Simulation summary

formula  system  theory  remark  change in adsorption energy from the clean surface (positive if weaker) [eV]
Ru(tmm)(CO)3 adsorbed on Ru(10-15) precovered with 2.4 tmm per nm²  1.69 nm² cell, tmm: trimethylenemethane  r2SCAN+rVV10//rev-vdW-DF2  the same calculation in rev-vdW-DF2 missed its lab check on clean surfaces; a ligand is bound by another atom than usual; it may split as it lands  1.51
Rh(hfac)(CO)2 adsorbed on Rh(211) precovered with 5.6 Al per nm²  1.78 nm² cell, hfac: hexafluoroacetylacetonate  rev-vdW-DF2  this method missed its lab check on clean surfaces; it may split as it lands; it binds differently on the clean surface  -1.58
Ru(EtCp)2 adsorbed on Al-terminated RuAl(100) precovered with 6.2 CH3 per nm²  1.61 nm² cell  optB88-vdW//rev-vdW-DF2  the same calculation in rev-vdW-DF2 missed its lab check on clean surfaces; it binds differently on the clean surface  -0.13
SiH2CH3 adsorbed on Co/Si-terminated CoSi(100) precovered with 1.9 (EtCp) per nm²  1.56 nm² cell  r2SCAN+rVV10//rev-vdW-DF2  the same calculation in rev-vdW-DF2 missed its lab check on clean surfaces; the slab's lower magnetic state isn't used; the clean surface's cell may differ in width  0.10
SiH₃SiH₂ on NiSi(111) with mixed Ni/Si termination and a Me-amd precoverage of 1.9 per nm²  1.54 nm² cell, Me-amd: N,N'-dimethylacetamidinate  r2SCAN+rVV10//rev-vdW-DF2  the same calculation in rev-vdW-DF2 missed its lab check on clean surfaces; the layer rearranges into a higher form than its reference, and a lower one may exist; the search may have missed a lower arrangement of the layer; the clean surface's cell may differ in width  0.21
SiH₃SiH₂SiH₂(ads) on TiSi₂(111) (C54 phase, Si-terminated, precovered with C₆H₆ at 1.7 × 10¹⁴ cm⁻²)  1.82 nm² cell  r2SCAN+rVV10//rev-vdW-DF2  the same calculation in rev-vdW-DF2 missed its lab check on clean surfaces; an adsorbed state may be short-lived; the clean surface's cell may differ in width  -0.14
MoH2Cp2 adsorbed on Mo(110) precovered with 11.4 NH per nm²  1.75 nm² cell  RPBE//rev-vdW-DF2  the same calculation in rev-vdW-DF2 missed its lab check on clean surfaces; it may split as it lands; an adsorbate's ring lies on the surface, and has nearly left its metal; an adsorbed state may be short-lived; it binds differently on the clean surface  2.69
CH₃CHOH adsorbed on an Ir(111) slab already carrying 2.5 Me-amd per nm²  1.61 nm² cell, Me-amd: N,N'-dimethylacetamidinate  RPBE//rev-vdW-DF2  the same calculation in rev-vdW-DF2 missed its lab check on clean surfaces; the clean surface's cell may differ in width  0.53
SiH₄ adsorbed on silicon-terminated RhSi(011) with the MnP structure (lattice axes b < a < c) and a precoverage of 8.8 Cl per nm²  1.58 nm² cell  optB88-vdW//rev-vdW-DF2  the same calculation in rev-vdW-DF2 missed its lab check on clean surfaces; it binds differently on the clean surface  0.10
Al(CH3CH(CH2)CH3)3 adsorbed on Al/Sc-terminated Al3Sc(111) precovered with 5.4 I per nm²  2.03 nm² cell  optB88-vdW//rev-vdW-DF2  the same calculation in rev-vdW-DF2 missed its lab check on clean surfaces; it binds differently on the clean surface  0.62
WOF₄(ads) on Si-terminated t-WSi₂(112) (F precoverage = 14.5 nm⁻²)  1.24 nm² cell  optB88-vdW//rev-vdW-DF2  the same calculation in rev-vdW-DF2 missed its lab check on clean surfaces; the surface itself rearranges; the layer has a lower arrangement that the search missed; may include a further rebuilding of the surface; it binds differently on the clean surface  0.03
atomic I adsorbed on Si-terminated CoSi2(111) precovered with 3.4 (EtCp) per nm²  1.49 nm² cell  rev-vdW-DF2  this method missed its lab check on clean surfaces; the layer has a lower arrangement that the search missed; the clean surface's cell may differ in width  0.18